LiLa2HO3 (space group Immm) | DFT-r2SCAN | one-dimensional rms displacement of Li atoms at 298 K 0.133 angstrom | one-dimensional rms displacement of La atoms at 298 K 0.069 angstrom | one-dimensional rms displacement of O atoms at 298 K 0.090 angstrom | one-dimensional rms displacement of H atoms at 298 K 0.144 angstrom
SnMn₂S₄ (space group Cmmm, No. 65) | DFT-r2SCAN | one-dimensional rms displacement of Mn atoms at 298 K 0.111 angstrom | one-dimensional rms displacement of Sn atoms at 298 K 0.087 angstrom | one-dimensional rms displacement of S atoms at 298 K 0.090 angstrom
Ni₂BaSi₂ (space group Cmcm, No. 63) | DFT-r2SCAN | one-dimensional rms displacement of Ba atoms at 298 K 0.108 angstrom | one-dimensional rms displacement of Ni atoms at 298 K 0.084 angstrom | one-dimensional rms displacement of Si atoms at 298 K 0.085 angstrom
Ag₃LiO₂ (space group Ibam, No. 72) | DFT-r2SCAN | one-dimensional rms displacement of Li atoms at 298 K 0.122 angstrom | one-dimensional rms displacement of Ag atoms at 298 K 0.118 angstrom | one-dimensional rms displacement of O atoms at 298 K 0.111 angstrom
GaFe₆Si (space group P4/mmm, No. 123) | DFT-r2SCAN | one-dimensional rms displacement of Fe atoms at 298 K 0.068 angstrom | one-dimensional rms displacement of Ga atoms at 298 K 0.068 angstrom | one-dimensional rms displacement of Si atoms at 298 K 0.071 angstrom
ScErS₃ (space group Pnma, No. 62) | DFT-r2SCAN | one-dimensional rms displacement of Er atoms at 298 K 0.102 angstrom | one-dimensional rms displacement of Sc atoms at 298 K 0.087 angstrom | one-dimensional rms displacement of S atoms at 298 K 0.097 angstrom
Ni₂Ta₄N (space group Fd-3m, No. 227) | DFT-r2SCAN | one-dimensional rms displacement of Ta atoms at 298 K 0.055 angstrom | one-dimensional rms displacement of Ni atoms at 298 K 0.067 angstrom | one-dimensional rms displacement of N atoms at 298 K 0.059 angstrom
MnBa₂S₃ (space group Pnma, No. 62) | r²SCAN+rVV10 | one-dimensional rms displacement of Ba atoms at 298 K 0.098 angstrom | one-dimensional rms displacement of Mn atoms at 298 K 0.098 angstrom | one-dimensional rms displacement of S atoms at 298 K 0.100 angstrom
Dy2O2(CN2) (space group P-3m1) | DFT-r2SCAN | one-dimensional rms displacement of Dy atoms at 298 K 0.068 angstrom | one-dimensional rms displacement of C atoms at 298 K 0.083 angstrom | one-dimensional rms displacement of O atoms at 298 K 0.078 angstrom | one-dimensional rms displacement of N atoms at 298 K 0.099 angstrom
Ca₅GeBr₁₂ (space group C2/m, No. 12) | r²SCAN+rVV10 | one-dimensional rms displacement of Ca atoms at 298 K 0.152 angstrom | one-dimensional rms displacement of Ge atoms at 298 K 0.147 angstrom | one-dimensional rms displacement of Br atoms at 298 K 0.153 angstrom
Hf(P2S6)2 (space group I41/a) | DFT-r2SCAN | one-dimensional rms displacement of Hf atoms at 298 K 0.112 angstrom | one-dimensional rms displacement of P atoms at 298 K 0.123 angstrom | one-dimensional rms displacement of S atoms at 298 K 0.149 angstrom
Ti3Ni20B6 (space group Fm-3m) | DFT-r2SCAN | one-dimensional rms displacement of Ti atoms at 298 K 0.069 angstrom | one-dimensional rms displacement of Ni atoms at 298 K 0.064 angstrom | one-dimensional rms displacement of B atoms at 298 K 0.072 angstrom
Ru₂SrO₆ (space group P6₃/mcm, No. 193) | DFT-r2SCAN | one-dimensional rms displacement of Sr atoms at 298 K 0.088 angstrom | one-dimensional rms displacement of Ru atoms at 298 K 0.072 angstrom | one-dimensional rms displacement of O atoms at 298 K 0.094 angstrom
AlSiS₃ (space group P-31m, No. 162) | r²SCAN+rVV10 | one-dimensional rms displacement of Al atoms at 298 K 0.099 angstrom | one-dimensional rms displacement of Si atoms at 298 K 0.088 angstrom | one-dimensional rms displacement of S atoms at 298 K 0.093 angstrom
Fe12O13 (space group P1) | r²SCAN+U | one-dimensional rms displacement of Fe atoms at 298 K 0.074 angstrom | one-dimensional rms displacement of O atoms at 298 K 0.077 angstrom
A15 Zr3Sn (space group Pm-3n) | DFT-r2SCAN | one-dimensional rms displacement of Zr atoms at 298 K 0.092 angstrom | one-dimensional rms displacement of Sn atoms at 298 K 0.086 angstrom
AlFeCu₂O₄ (space group P-3m1, No. 164) | r²SCAN+U | one-dimensional rms displacement of Cu atoms at 298 K 0.097 angstrom | one-dimensional rms displacement of Fe atoms at 298 K 0.069 angstrom | one-dimensional rms displacement of Al atoms at 298 K 0.062 angstrom | one-dimensional rms displacement of O atoms at 298 K 0.069 angstrom
Y6SeO12 (space group R-3) | DFT-r2SCAN | one-dimensional rms displacement of Y atoms at 298 K 0.064 angstrom | one-dimensional rms displacement of Se atoms at 298 K 0.054 angstrom | one-dimensional rms displacement of O atoms at 298 K 0.075 angstrom
BaMg2S3 (space group Immm) | DFT-r2SCAN | one-dimensional rms displacement of Ba atoms at 298 K 0.110 angstrom | one-dimensional rms displacement of Mg atoms at 298 K 0.098 angstrom | one-dimensional rms displacement of S atoms at 298 K 0.097 angstrom
HgGeTe (space group P3m1, No. 156) | r²SCAN+rVV10 | one-dimensional rms displacement of Hg atoms at 298 K 0.144 angstrom | one-dimensional rms displacement of Ge atoms at 298 K 0.134 angstrom | one-dimensional rms displacement of Te atoms at 298 K 0.122 angstrom
YLaO₃ (space group P2₁/m, No. 11) | DFT-r2SCAN | one-dimensional rms displacement of La atoms at 298 K 0.075 angstrom | one-dimensional rms displacement of Y atoms at 298 K 0.072 angstrom | one-dimensional rms displacement of O atoms at 298 K 0.091 angstrom
Co₁₀Ge₃O₁₆ (space group R-3m, No. 166) | r²SCAN+U | one-dimensional rms displacement of Co atoms at 298 K 0.068 angstrom | one-dimensional rms displacement of Ge atoms at 298 K 0.057 angstrom | one-dimensional rms displacement of O atoms at 298 K 0.072 angstrom
Ga₂Mg₂Se₃S₂ (space group P-3m1, No. 164) | r²SCAN+rVV10 | one-dimensional rms displacement of Mg atoms at 298 K 0.111 angstrom | one-dimensional rms displacement of Ga atoms at 298 K 0.102 angstrom | one-dimensional rms displacement of Se atoms at 298 K 0.097 angstrom | one-dimensional rms displacement of S atoms at 298 K 0.104 angstrom
ErCl3 (space group C2/m) | r²SCAN+rVV10 | one-dimensional rms displacement of Er atoms at 298 K 0.157 angstrom | one-dimensional rms displacement of Cl atoms at 298 K 0.180 angstrom
SrBr₂ (space group Pnma, No. 62) | r²SCAN+rVV10 | one-dimensional rms displacement of Sr atoms at 298 K 0.131 angstrom | one-dimensional rms displacement of Br atoms at 298 K 0.138 angstrom
gamma-Y₂Si₂O₇ (space group P2₁/c, No. 14) | DFT-r2SCAN | one-dimensional rms displacement of Y atoms at 298 K 0.070 angstrom | one-dimensional rms displacement of Si atoms at 298 K 0.064 angstrom | one-dimensional rms displacement of O atoms at 298 K 0.091 angstrom
BiGeSbO₆ (space group P312, No. 149) | DFT-r2SCAN | one-dimensional rms displacement of Bi atoms at 298 K 0.078 angstrom | one-dimensional rms displacement of Ge atoms at 298 K 0.063 angstrom | one-dimensional rms displacement of Sb atoms at 298 K 0.060 angstrom | one-dimensional rms displacement of O atoms at 298 K 0.080 angstrom
Lu₂CuS₂O₁₄Te₂ (space group P-1, No. 2) | DFT-r2SCAN | one-dimensional rms displacement of Lu atoms at 298 K 0.088 angstrom | one-dimensional rms displacement of Cu atoms at 298 K 0.098 angstrom | one-dimensional rms displacement of Te atoms at 298 K 0.093 angstrom | one-dimensional rms displacement of S atoms at 298 K 0.091 angstrom | one-dimensional rms displacement of O atoms at 298 K 0.116 angstrom
SrHg2O2Cl2 (space group P21/c) | DFT-r2SCAN | one-dimensional rms displacement of Sr atoms at 298 K 0.109 angstrom | one-dimensional rms displacement of Hg atoms at 298 K 0.113 angstrom | one-dimensional rms displacement of O atoms at 298 K 0.113 angstrom | one-dimensional rms displacement of Cl atoms at 298 K 0.134 angstrom
UO₂(H₂PO₂)₂·H₂O (space group P2₁/c, No. 14) | r²SCAN+rVV10 | one-dimensional rms displacement of U atoms at 298 K 0.122 angstrom | one-dimensional rms displacement of H atoms at 298 K 0.231 angstrom | one-dimensional rms displacement of P atoms at 298 K 0.146 angstrom | one-dimensional rms displacement of O atoms at 298 K 0.166 angstrom
MgGa2SiAs4 (space group I-42m) | DFT-r2SCAN | one-dimensional rms displacement of Mg atoms at 298 K 0.108 angstrom | one-dimensional rms displacement of Ga atoms at 298 K 0.096 angstrom | one-dimensional rms displacement of Si atoms at 298 K 0.086 angstrom | one-dimensional rms displacement of As atoms at 298 K 0.089 angstrom
Sr₃TeS₂ (space group P-3m1, No. 164) | r²SCAN+rVV10 | one-dimensional rms displacement of Sr atoms at 298 K 0.097 angstrom | one-dimensional rms displacement of Te atoms at 298 K 0.096 angstrom | one-dimensional rms displacement of S atoms at 298 K 0.097 angstrom